Formula & Space group & Method & Density of states within about 0.2 eV of the Fermi energy [states/eV per atom] & Average vF [10⁵ m/s] & Free-carrier plasma energy averaged over all directions [eV] & (ρλ)_avg over directions [10⁻¹⁶ Ω m²] \\
\hline
B2 RuGa & Pm-3m & LDA & 0.952 & 4.614 & 7.373 & 5.763 \\